- amorphous InGaZnO₄ network, reaction In-O + H2S → In-SH + H-O of one molecule with one In-O bond, at a 2.12 Å In–O bond taken as representative, attacked In coordinated to 5 O, leaving O to 4 In at angles of 90°, 99° and 117° to the bond, FS: r²SCAN+rVV10 (remark: a learned potential made the glass; other bonds change too; the attacked bond doesn't fully break) distance from the attacked In to the leaving O 2.36 Å, distance from the attacked In to the molecule's S 2.90 Å, distance from the molecule's S to the transferred H 4.05 Å, distance from the leaving O to the transferred H 0.98 Å